First-principles data

| Formula | Symmetry | Method | Remark | Magnetic moment [μB per atom] |
|---|---|---|---|---|
| Gd₃Ni₃IrGa₂ | Imma | DFT (r2SCAN) | the magnetic order is undecided | 2.42 |